Computed values

When a (001)-stacked superlattice of perovskite-structured SrTiO3 and CaTiO3 (3 and 1 cation planes in turn, stress-free, space group Pmc21) is calculated with DFT-LDA (remark: not checked against measurements), the calculated bandgap is 2.04 eV.
When a one-layer CuScP2Se6 sheet adopting the CuInP2S6 structure (relaxed from a polar start, dipole pointing up) is calculated with GGA-PBEsol (remark: not checked against measurements; another form is lower than the polar one), the VBM energy with the top-side vacuum level set to zero is -5.514 eV and the conduction band edge with respect to the vacuum level above the slab is -4.135 eV.
We ran r2SCAN+rVV10 on a free-standing (101) film of 8 cation layers cut from polar orthorhombic (Pca21) Hf0.5Zr0.5O2 (polar axis c, Hf and Zr in alternate planes, with 1 HF taken up on each face per 37 Å² cell) (remark: not checked against measurements; it may have no barrier to the lower form; only metastable) and found that its mean bond length of F bound to 1 cation (at the polarization's negative face) is 1.92 Å, its mean Bader charge of F bound to 1 cation (at the polarization's negative face) is -0.71 e, its average metal–oxygen bond distance for O bonded to 3 cations at the negatively poled surface is 2.10 Å, its average Bader charge of 3-fold cation-coordinated oxygen at the negatively polarized surface is -1.31 e, its mean M–(μ_1-OH) distance on the P− side is 1.93 Å and its mean atoms-in-molecules (AIM) charge of OH linked to 1 cation on the negatively poled face is -0.60 e.
When W on Hf's site next to Y on Hf's site in monoclinic HfO2 (P21/c) (charge 0, spin 1/2, about C1 symmetry, nucleus: O with 1 W at 2.11 Å and 3 Hf at 2.17 to 2.27 Å, 2.11 Å from the atom with the most spin) is calculated with PBEsol on HSE06 geometries, the isotropic ¹⁷O hyperfine constant A_iso is 0.26 MHz, the ¹⁷O dipolar hyperfine coupling T (A∥ = a_iso + 2T) is -4.86 MHz, the ¹⁷O quadrupole coupling constant is -2.17 MHz and the site spin magnetisation (Voronoi-cell integration) is 0.042 electrons.
We ran optB88-vdW//rev-vdW-DF2 on AlCl3* on Al–Ni-terminated NiAl(110) with 3.7 preadsorbed Cp groups per nm² (lateral cell area: 1.64 nm²) (remark: the same calculation in rev-vdW-DF2 missed its lab check on clean surfaces; an adsorbed state may be short-lived; the clean surface's cell may differ in width; it binds differently on the clean surface) and found that its change in adsorption energy relative to the clean surface (positive = weaker binding) is 0.42 eV.
When the reaction Al(Me-amd)Cl2* → Al(Me-amd)Cl* + Cl* on Al/Cu-terminated θ-CuAl2(101) (Me-amd: N,N'-dimethylacetamidinate) is calculated with r2SCAN+rVV10//rev-vdW-DF2 (remark: this method puts whole depositions too far uphill), the energy change of the surface reaction, each species adsorbed on its own is -0.04 eV.
We ran r2SCAN+rVV10 on the band of the antisymmetric Mo-O stretch of O bonded to Mo and Ru (one mode per cell) at the reacting site before the step MoO2Cl* → MoO2* + Cl* (earlier: MoO2Cl2 dissociates at its bond to Cl) on clean Ru(0001) surface (A_cell = 1.0 nm²) (remark: such values missed their lab check in r2SCAN+rVV10) and found that its harmonic vibrational wavenumber ν̃ is 758 cm⁻¹.
We ran r2SCAN+rVV10 on Be-Si codoped zincblende AlN with 8.33% and 8.33% of the cations replaced, respectively (cell and ions relaxed to zero stress, single Al40Be4Si4N48 SQS cell) and found that its effective coordination number of Al is 4.0, its mean Al bond length is 1.883 Å, its effective coordination number of Si is 3.9, its mean Si bond length is 1.768 Å, its effective coordination number of Be is 3.9 and its mean Be bond length is 1.813 Å.